| Crystal | Space group | Functional | Stiffness matrix element C46 [GPa] |
|---|---|---|---|
| AgS2O6F2 | #14 | r2SCAN | -1.7 |
| Ca2Ir2Si2B | #12 | r2SCAN | -5.2 |